## HfZrO4 (space group Pc), N on O's site next to Sr on Hf's site, polar orthorhombic phase, Hf and Zr in alternate (001) planes, charge +2, spin 1/2, on the O site with 2 Hf and 1 Zr at a mean 2.11 Å, about C1 symmetry, nucleus: Hf with 7 O at 2.01 to 2.35 Å and 1 N at 2.65 Å, 2.65 Å from the atom with the most spin
DD-PBE0 on HSE06 geometries results
remark: the isotropic part lacks core polarization
isotropic hyperfine coupling constant of ¹⁷⁷Hf: 3.36 MHz
¹⁷⁷Hf dipolar HFC A_dip (A∥ = A_iso + 2A_dip): 0.66 MHz

## hexagonal germanium(IV) oxide, Si_{Ge}–Hf_{Ge} pair, charge +1, spin 1/2, about C1 symmetry, nucleus: Hf with 4 O at 1.90 to 2.10 Å, part of the defect, 2.1 Å from the atom with the most spin
r2SCAN on HSE06 geometries results
remark: HSE06, which gave the structure, may spread the hole too far; the isotropic part lacks core polarization
isotropic hyperfine coupling constant of ¹⁷⁷Hf: -22.9 MHz
¹⁷⁷Hf dipolar HFC A_dip (A∥ = A_iso + 2A_dip): 0.66 MHz

## baddeleyite-type hafnium(IV) oxide, Br_{O}, charge 0, spin 1/2, on the O site with 3 Hf at a mean 2.08 Å, about C1 symmetry, nucleus: Hf with 7 O at 2.05 to 2.26 Å, 5.48 Å from the atom with the most spin
r2SCAN on HSE06 geometries results
remark: hardly checked against measurements for such a metal; the orbital term is left out, and may be large; the isotropic part lacks core polarization
isotropic hyperfine coupling constant of ¹⁷⁷Hf: 11.4 MHz
¹⁷⁷Hf dipolar HFC A_dip (A∥ = A_iso + 2A_dip): -0.28 MHz

## α-Al2O3 (space group R-3c), Hf on Al's site next to Mg on Al's site, charge -1, spin 1/2, about C3 symmetry, nucleus: Hf with 6 O at 2.05 to 2.14 Å, part of the defect and with the most spin
HSE06 results
remark: hardly checked against measurements for such a metal; the orbital term is left out, and may be large; the isotropic part lacks core polarization
isotropic hyperfine coupling constant of ¹⁷⁷Hf: 55.1 MHz
¹⁷⁷Hf dipolar HFC A_dip (A∥ = A_iso + 2A_dip): 16.8 MHz

## HfSiO4 (space group I41/amd), P on Si's site next to Ti on Hf's site, charge -2, spin 1/2, about C1 symmetry, nucleus: Hf with 8 O at 2.10 to 2.30 Å, 3.65 Å from the atom with the most spin
PBEsol on HSE06 geometries results
remark: hardly checked against measurements for such a metal; the isotropic part lacks core polarization
isotropic hyperfine coupling constant of ¹⁷⁷Hf: 7.02 MHz
¹⁷⁷Hf dipolar HFC A_dip (A∥ = A_iso + 2A_dip): 0.47 MHz

## wurtzite aluminium nitride, Y_{Al}–Hf_{Al} pair, charge 0, spin 1/2, about C1 symmetry, nucleus: Hf with 4 N at 2.02 to 2.10 Å, part of the defect and with the most spin
HSE06 results
remark: hardly checked against measurements for such a metal; the orbital term is left out, and may be large; the isotropic part lacks core polarization
isotropic hyperfine coupling constant of ¹⁷⁷Hf: 105 MHz
¹⁷⁷Hf dipolar HFC A_dip (A∥ = A_iso + 2A_dip): 25.1 MHz